{"formula": "ordered ZrAgSi₁.₂₅Ge₀.₇₅", "sg": "I4̄2m", "xc": "GGA-PBEsol", "density of states within about 0.4 eV of the Fermi level [states/eV per atom]": 0.388, "energy of mixing from ZrAgGe2 and ZrAgSi2 in the P4/nmm structure [meV/atom]": 9.945}
{"formula": "TiIrGa₅", "sg": "P4/mmm", "case": "Si substituting for Ga (SiGa) (11-fold site), 10% Si", "xc": "optPBE-vdW", "density of states within about 0.4 eV of the Fermi level [states/eV per atom]": 0.484}